Computed values

PBE predicts that Ga2AlP2N (P3m1) has a volumetric mass density of 3.878 g/cm³, an average nearest-neighbor distance of 2.171 Å, a lattice parameter a of 3.640 Å, a c-axis length of 9.043 Å and a mean distance between the nitrogen site and the 4 closest atoms of 2.115 Å.